According to hybrid DFT (HSE06), ZrCoC (P-62m) has a magnetic moment per atom of 0.52 μ_B/atom.
At the DFT (PBEsol) level, Hg3Zn2SeTe4 (C2, monoclinic) shows a calculated band gap of 0.00 eV.